First-principles data

| Compound | Space group | Functional | Remark | Magnetic moment [μB/atom] |
|---|---|---|---|---|
| scandium arsenide | P-6m2, hexagonal | r2SCAN | - | 0.0 |
| intermetallic Cd4Sn3 | R-3m, rhombohedral | r2SCAN | - | 0.0 |
| Ba2NiTeO6 | P-3m1 | r2SCAN+U | - | 0.0 |
| Ta3C2S2 | R-3m, rhombohedral | vdW-DF3-opt2 | - | 0.0 |
| ZnAlAsSe | P-3m1 | r2SCAN+rVV10 | - | 0.0 |
| ZrSiSe | P4/nmm | r2SCAN+rVV10 | - | 0.0 |
| intermetallic Cr4Ga | R-3m, rhombohedral | r2SCAN | - | 0.0 |
| intermetallic TiTaReOs | R-3m, rhombohedral | r2SCAN | - | 0.0 |
| HgSb2S4 | C2/m, monoclinic | r2SCAN+D4 | - | 0.0 |
| LaSeS | Pnma, orthorhombic | r2SCAN | - | 0.0 |
| intermetallic MoAl3 | Immm, orthorhombic | r2SCAN | - | 0.0 |
| vanadium pentasulfide | P1, triclinic | r2SCAN | the magnetic order is undecided | 0.2 |
| Ag2Te3 (silver telluride) | R-3m, rhombohedral | r2SCAN+rVV10 | - | 0.0 |
| Ge7Te8 | Fm-3m, cubic | r2SCAN+rVV10 | - | 0.0 |
| intermetallic Ca4Pd | I4/mmm, tetragonal | r2SCAN | the magnetic order is undecided | 0.1 |
| intermetallic Hf5ReOs4 | R-3m, rhombohedral | PBEsol | - | 0.0 |